DFT results

Compound & Symmetry & Functional & Remark & Result \\
\hline
Dy$_6$SbO$_{12}$ & R$\bar{3}$, #148 & DFT-HSE06 & 4f levels left out & calculated least direct gap 1.59 eV \\
cubic Li$_3$Bi & - & r2SCAN+rVV10 & - & volume 18.6 Å³/atom \\
BeNH & P$\bar{3}$m1, #164 & DFT-HSE06 & - & calculated least direct gap 4.56 eV \\
BeP$_2$N$_4$ & R$\bar{3}$, #148 & DFT-r2SCAN & - & net moment 0.00 μB/atom \\
Pt$_7$VO$_{16}$ & C2/m, #12 & r2SCAN+U & - & volume 10.6 Å³/atom \\
NiBe$_2$ & R3m, #160 & DFT-r2SCAN & - & volume 8.8 Å³/atom \\
(110)-oriented Cs$_2$PaUO$_6$ surface & Fm$\bar{3}$m, #225 & DFT-r2SCAN & - & surface energy 0.81 J/m2 \\
(102)-oriented ZnBeTe$_2$ surface & I$\bar{4}$2d, #122 & DFT-r2SCAN & - & surface energy 0.37 J/m2 \\